{"compound": "Pb3 Si1", "space_group": "P3m1", "method": "rVV10", "mean atomic volume [Å³/atom]": 37.2}